Simulation summary

| Crystal | Space group | Functional | net spin moment [μB per atom] |
|---|---|---|---|
| Ca$_{3}$Zr$_{2}$O$_{7}$ | Cmcm | r2SCAN meta-GGA | 0.00 |
| Fe$_{5}$Zn$_{3}$ | Cmmm | r2SCAN meta-GGA | 1.66 |
| ZnGa$_{7}$Al$_{8}$Sb$_{16}$ | P1 | HSEsol | 0.00 |
| Zr$_{5}$Sn$_{3}$ | P6$_{3}$/mcm | r²SCAN+rVV10 | 0.00 |
| K3SbTe3 | P213 | r²SCAN+rVV10 | 0.00 |
| Cr23C6-type Sc$_{2}$Ni$_{21}$B$_{6}$ | - | r2SCAN meta-GGA | 0.04 |
| Ga4Sb3As | P-43m | HSE06+D3 | 0.00 |
| Bi$_{3}$GaO$_{6}$ | Cmc2$_{1}$ | HSE06 hybrid DFT | 0.00 |